crystal; space group; case; theory; remark; result
MgZn6O7; Cm; neutral O vacancy (site 2 of 7), 28-atom cell; GW (G0W0@r2SCAN); -; "calculated widest band gap in the vicinity of the Fermi level 2.906 eV; calculated highest occupied to lowest unoccupied eigenvalue gap 2.906 eV"
Mg2Al2Se3Te2; P-3m1; sheet, 1 layer; PBEsol+D3(BJ); -; cleaving energy 0.5 J m-2
In3GaAl4Sb3As5; Pm; -; LDA; doubtful: it includes the strain energy of another functional's geometry; mixing energy relative to In₃GaAl₄Sb₈ and In₃GaAl₄As₈ in the Pm structure 18.77 meV/atom
HgMgSi₂As₄; I-4; selenium-for-arsenic substitution, 1 in 20; HSE06; -; "calculated widest band gap in the vicinity of the Fermi level 1.326 eV; calculated highest occupied to lowest unoccupied eigenvalue gap 0.000 eV"